DFT results

compound  system  theory  remark  result
monoclinic (P21/c) ZrO2 with Ga on 3.12% of the cation sites and Nb on 3.12% of the cation sites  stress-free, one quasi-random Zr30GaNbO64 cell  r2SCAN+rVV10  -  orientationally averaged static dielectric constant, clamped cell 20.3; minimum principal value of the static relative permittivity tensor at fixed strain 16.5; ε<sub>2</sub>^S (static, ε<sub>1</sub>^S ≤ ε<sub>2</sub>^S ≤ ε<sub>3</sub>^S, principal values) 21.3; ε<sub>max</sub>^S (static, largest principal value) 23.0
Ti-doped polar orthorhombic HfO<sub>2</sub> (Pca2₁) with Ti on 6.25% of cation sites  (111) growth plane, -1% biaxial strain, disorder represented by a single quasi-random Hf<sub>30</sub>Ti<sub>2</sub>O<sub>64</sub> supercell  GGA-PBEsol  not checked against measurements  orientationally averaged static dielectric constant, clamped cell 23.3; film k value (static, out-of-plane, fixed strain) 24.3; ε<sub>∞</sub> (mean) 5.30; low-frequency dielectric constant along [100], the long axis, at constant strain 21.0; ε<sub>b</sub> at fixed strain (static) 25.9; ε<sub>33</sub>^S (static, polar axis c) 23.1